1. V_Ga(H)_3 defect near the interface of an Al2O3 overlayer on GaN(0001), distance from interface 1 3.4 Å, within GaN, (0001) Ga-face in contact with Al2O3: HISS (remark: one site in one model; a metastable level in HSE06; includes a wider rearrangement of the stack; the same calculation in HSE06 missed its lab check) Fermi level position above the GaN VBM where the stable charge state changes between +1 and 0 0.80 eV
2. nitrogen vacancy (V_N) in the vicinity of the Si3N4/GaN(1-100) interface, 0.5 Å from interface 2 on the GaN side, at a site with 3 Ga and 1 Si nearest neighbours: HISS (remark: one site in one model; one charge is only metastable; the same calculation in HSE06 missed its lab check) Fermi level position above the GaN VBM where the stable charge state changes between -1 and -2 4.79 eV, Fermi level position above the GaN VBM where the stable charge state changes between -1 and -3 4.68 eV, Fermi level position above the GaN VBM where the stable charge state changes between -2 and -3 4.56 eV